rev-vdW-DF2 run on the reaction H2O* → OH* + H* on Ir(111) precovered with 9.7 O per nm², 1.03 nm² cell (remark: this method missed its lab check on clean surfaces' barriers; the layer rearranges into a higher form than its reference, and a lower one may exist; the search may have missed a lower arrangement of the layer) finished: transition-state energy relative to the adsorbed reactant = 1.25 eV, reverse activation energy relative to the separately adsorbed products = 0.27 eV, apparent activation energy relative to the gas-phase reactant = 0.93 eV, ΔEa,app (covered − clean), with gas-phase reference states = 0.67 eV
optB88-vdW//rev-vdW-DF2 run on the reaction CH3NH* → CH3N* + H* on Si-terminated C54-TiSi2(111) (remark: the same calculation in rev-vdW-DF2 missed its lab check) finished: transition-state energy relative to the adsorbed reactant = 1.03 eV